Calculated properties

| Crystal | Space group | System | Theory | Result |
|---|---|---|---|---|
| zinc blende CdTe | F-43m, #216 | H-Ag pair (H_i–Ag_Cd), charge 0, atom: Te with 1 H at 1.70 Å and 3 Cd at 2.92 Å, 1.7 Å from the defect | DFT (r2SCAN) | Bader charge of Te (ground state) -0.14 e; change in the Bader charge of Te (from the perfect crystal) 0.46 e |
| 3C-GaP | - | vacancy-Te pair (V_P–Te_P), charge +2, atom: Te with 4 Ga at 2.63 to 2.82 Å, part of the defect | DFT (r2SCAN) | Bader charge of Te (ground state) -0.47 e |